β-BMo, (010)-plane biaxial strain: +1% by PET-OMat-S (machine-learned potential) (remark: without LO-TO splitting) -> ω_max(Γ) 608 cm-1